First-principles data

| Compound | Symmetry | Theory | Result |
|---|---|---|---|
| Si5CGe4 | I-4m2 | HSE06 | elastic stiffness constant C44 83.93 GPa; ν (Hill average) 0.211; empirical Vickers hardness estimate 10.69 GPa; v_L (polycrystal) 7.015 km s⁻¹; transverse acoustic velocity v_T in polycrystalline form 4.246 km s⁻¹; θ_D^el 526.2 K |
| Ru2Nb | P-6m2 | PET-OMAD-S (machine-learned potential) | elastic stiffness constant C44 35.49 GPa; ν (Hill average) 0.393; v_L (polycrystal) 5.334 km s⁻¹; transverse acoustic velocity v_T in polycrystalline form 2.238 km s⁻¹; θ_D^el 308.0 K |
| WZnAl2 | I4/mmm | MACE-MPA-0 (machine-learned potential) | elastic stiffness constant C44 111.1 GPa; ν (Hill average) 0.325; v_L (polycrystal) 5.094 km s⁻¹; transverse acoustic velocity v_T in polycrystalline form 2.595 km s⁻¹; θ_D^el 356.6 K |
| GaIn3Se3S | R3m | rVV10 | elastic stiffness constant C44 9.41 GPa; ν (Hill average) 0.286 |
| Sc4Al3N7 | R3m | PET-OMat-S (machine-learned potential) | elastic stiffness constant C44 137.5 GPa; ν (Hill average) 0.222; v_L (polycrystal) 9.887 km s⁻¹; transverse acoustic velocity v_T in polycrystalline form 5.910 km s⁻¹; θ_D^el 897.6 K |
| Cu2NiCo | I-4m2 | EAM (force field) | elastic stiffness constant C44 102.9 GPa; ν (Hill average) 0.298; v_L (polycrystal) 5.145 km s⁻¹; transverse acoustic velocity v_T in polycrystalline form 2.760 km s⁻¹; θ_D^el 408.0 K |
| Al4NPAs2 | P-4m2 | GFN1-xTB (tight binding) | elastic stiffness constant C44 29.04 GPa; ν (Hill average) 0.318; empirical Vickers hardness estimate 4.212 GPa; v_L (polycrystal) 5.579 km s⁻¹; transverse acoustic velocity v_T in polycrystalline form 2.882 km s⁻¹; θ_D^el 361.9 K |
| HfSrP2 | R-3m | PET-MAD-S 1.6 (machine-learned potential) | elastic stiffness constant C44 73.60 GPa; ν (Hill average) 0.206; v_L (polycrystal) 5.244 km s⁻¹; transverse acoustic velocity v_T in polycrystalline form 3.192 km s⁻¹; θ_D^el 371.1 K |